Simulation summary

crystal	symmetry	functional	remark	formation energy from the elements [eV per atom]
Cu5Pb2O6	P-31m	SevenNet-0 (machine-learned potential)	-	-0.63
MnFePt6	P4/mmm	LDA	doubtful: it includes the strain energy of another functional's geometry	-0.20
monoclinic TiSn3S5Se3	No. 6	PBE+D3(BJ)	-	-0.63
orthorhombic HfTi3C2N2	No. 25	PET-OMAD-S (machine-learned potential)	-	-1.49
trigonal FeMnNi	No. 156	SCAN	doubtful: it includes the strain energy of another functional's geometry	0.36
Ta2SiN	P4/mmm	PBE	-	0.01
monoclinic Zr7NiSi8	No. 6	LDA	doubtful: it includes the strain energy of another functional's geometry	-0.82
cubic W4GeC3	No. 215	r2SCAN	doubtful: it includes the strain energy of another functional's geometry	0.44